We ran r2SCAN+rVV10 on the reaction CH3O3S* → CH3O2S* + O* at a full inhibitor layer of methanesulfonic acid (bound by MeSO3H → CH3SO3* + ½ H2; 5.6 per nm²) on TiN(100) (clean surface) (1.78 nm² of surface per supercell) and found that its dTS(S–O) of the bond cleaved in the reaction is 2.25 angstrom, its lower bound on ν_imag of the transition state is 237 cm^-1 and its ZPE contribution to the barrier height is -0.09 eV.